Simulation summary

hydroxylated (-111) surface of monoclinic HfO2 with 2.3 terminal and 2.3 bridging OH groups per nm², surface Hf atom (bonded to 6 O, and to N of the adsorbate; 1.9 Å below the adsorbate-free surface's top heavy atom) beside the adsorbed product of the step OH* + aniline → NHPh* + H2O, adsorption density 0.76 nm⁻²; HSE06 ΔSCF on r²SCAN+rVV10 geometries (remark: its lab check passed, but had no case like this; its calibration, in a metal, may not carry over; the product may have lower forms; less sure for a transition metal in a compound); binding energy Eb of the hafnium 4f7/2 level with respect to the vacuum level of the surface without adsorbates (calibrated to one measured line) 21.00 eV
gaseous Si(SiH3)F, name: fluoro(silyl)silicon; ωB97X-D3(BJ); E_ZPE 0.727 eV; min. harmonic vib. freq. 48 cm-1; harmonic wavenumber of the highest-frequency mode 2229 cm-1
amorphous InGaZnO4 (cooled at 270 K/ps), O atom (bonded to 2 In and 2 Zn; 2.97 Å from the defect) at an O vacancy holding two H (charge 0; as two H on metals; the missing O was bonded to 2 In and 1 Ga; nearest metals Ga at 1.8 Å, In at 2.3 Å, Zn at 2.8 Å, In at 2.9 Å and Zn at 3.5 Å); r2SCAN (remark: not checked against measurements; a learned potential made the glass; includes a lasting rearrangement of the glass; with the core hole its sign may differ); O 1s XPS binding energy shift (initial-state approximation) referenced to the mean of all O sites in the defect-free film 0.04 eV; defect-induced initial-state shift in the O 1s binding energy of the same atom 0.03 eV
ideal flat Si-terminated NiSi(101) surface in the MnP-type phase, free of adsorbates, cut with its top layer 0.63 Å above the next (Si) layer, termination variant 1, primitive surface cell; r2SCAN (remark: not checked against measurements); proportion of electrons scattered into another band on reflection 0.32
(OH + H)/Si(100)-(2×1) (1 OH and 1 H per dimer, all OH on the same side of the row), reaction O-H* + MoO2Cl2 → O-MoOCl2(OH)*, 10 Pa gas pressure, 1.18 nm² cell; transition-state theory on optB88-vdW//r²SCAN+rVV10 (remark: r2SCAN+rVV10 missed its lab check on sticking probabilities; a higher saddle may lie on the way; an unconfirmed saddle; from a constrained structure, not a true saddle; the product can fall back, so it assumes a further step that takes 1 s; with estimated vibrations); log10(r_net / s⁻¹) per site at 150 °C, competing reactions neglected -2.9; log10(r_net / s⁻¹) per site at 250 °C, competing reactions neglected -4.8; log10(r_net / s⁻¹) per site at 350 °C, competing reactions neglected -6.3; log10(r_net / s⁻¹) per site at 450 °C, competing reactions neglected -7.4
COH adsorbed on the ScSi (010) face terminated by scandium and silicon (c axis shortest, b axis longest); optB88-vdW//rev-vdW-DF2 (remark: the same calculation in rev-vdW-DF2 missed its lab check; the program warned about an electronic state; some starts fell apart, so it may be short-lived); energy of formation from CH4(g), H2O(g) and H2(g) 1.99 eV
hydrogen interstitial (H_i) in amorphous In-Zn oxide with In:Zn = 2:1, 168-atom model no. 8, EF = E_CBM, chemical potential from ½H2; HSE06 (remark: a learned potential made the glass; not checked against measurements); formation energy at the most stable site in charge state -1 (hydride only at charge -1) 1.11 eV; formation energy of a hydroxyl with two nearby trapped electrons at the most stable site in charge state -1 0.43 eV
aqueous cleavage of the Si-N bond of SiF3-NHSiH3 (a cluster model of silicon nitride) by NH2OH (by its O), 3 extra explicit H2O, [etchant] = 1 M, associative pathway; ωB97M-V/SMD//B3LYP-D4 (remark: this method missed its lab check); electronic energy of the 4th TS (H is transferred) minus the sum of the electronic energies of the isolated reactants -51.5 kJ/mol; electronic energy of the fourth intermediate (an adduct) with respect to the isolated reactants -93.2 kJ/mol; electronic energy of the fifth transition state relative to the separated reactants (H transfer) -87.9 kJ/mol; ΔE_elec(separated reactants → adduct IM5) -121.7 kJ/mol; electronic energy of the sixth transition state relative to the separated reactants (Si-N breaks) -86.1 kJ/mol; electronic energy of the exit-channel complex relative to the separated-reactant asymptote -104.9 kJ/mol
aqueous conversion of [Cu(C3H6NO3)(H2O)2] (distorted seesaw, singlet, ligand bound by 1 alcohol OH and 1 amine N, protonated at coordinated alcohol O) to [Cu(C3H6NO3)(H2O)] (T-shaped, singlet, ligand bound by 1 amine N and 1 carboxyl O, protonated at alcohol O), balanced by liquid water; ligand, in any protonation state: L-serinate; LC-ωPBE-D3(BJ)/SMD//B3LYP-D4 with no outer waters (remark: not checked against measurements; a structure keeps a stray imaginary mode); ΔG°(25 °C) -13.6 kJ/mol
OH-terminated amorphous SiO2 (4.1 OH nm⁻²), reaction [CHO2]* + HfCp(NMe2)3 → NMe2* + [CHO2]Hf(C5H5)(NMe2)2 (HfCp(NMe2)3 = (cyclopentadienyl)tris(dimethylamido)hafnium) at a full inhibitor layer of HCOOH (bound by HCOOH + OH* → CHO2* + H2O; 4.1 per nm²), less one molecule per cell,, cell footprint 1.45 nm²; r²SCAN+rVV10 (remark: not checked against measurements; one patch of a glass that a learned potential made; the separated products may be too high; the slab has a lower form); ΔE, separated reactants → separated products -0.85 eV
baddeleyite-type ZrO2 (P21/c) containing compensating V_O on 3.12% of the O sublattice and 12.5% La (cation basis) that fills in turn neighboring cation planes whose normal is the polar phase's b axis, relaxed lattice, Zr28La4O62 simulation cell; LDA; average low-frequency dielectric constant at constant strain 21.0; lowest principal clamped static permittivity ε^S 18.5; intermediate principal value of the clamped static dielectric tensor 21.6; ε_max^S (static, largest principal value) 23.0
defect complex of Hf_Ga and H near the interface of amorphous HfO2 on amorphous InGa3Zn2O8, 2.8 Å deep in a-InGa3Zn2O8, measured from interface 1; HSE06 (remark: one site in one model; shallow levels aren't counted; includes a wider rearrangement of the stack); stable charge state across the a-InGa3Zn2O8 band gap 2 e
the gas-phase reaction In(OiPr)3 → InH(OiPr)2 + Me2CO; ωB97M-V//PBE0-D3(BJ) (remark: not checked against measurements); Δ‡H at 298 K (one step) 118.8 kJ/mol; ΔG‡ (298 K, 1 bar), one step 115 kJ/mol; ΔG‡ (500 K, 1 bar), one step 112 kJ/mol; ΔG‡ (700 K, 1 bar), one step 107 kJ/mol
gaseous TeH(SiMe3), name: hydrido(trimethylsilyl)tellurium; ωB97M-V//ωB97X-D3(BJ) (remark: not checked against measurements); ionization energy without geometry relaxation 8.15 eV; adiabatic IP 7.90 eV
a single Mo adatom on Mo(110) with Mg in a quarter of its top layer; r²SCAN+rVV10 (remark: not checked against measurements; the added element's arrangement is assumed); surface migration energy by the hopping mechanism, easiest direction 1.764 eV; Ea for exchange with a surface atom 1.922 eV
bixbyite In2O3 [Ia-3, #206], H_i, defect charge of +1; PBEsol; on-site IFC of H (softest axis) 2.8 eV/Å²; H self-force constant in the principal direction of intermediate stiffness 3.7 eV/Å²; on-site force constant of H along the stiffest direction 31.6 eV/Å²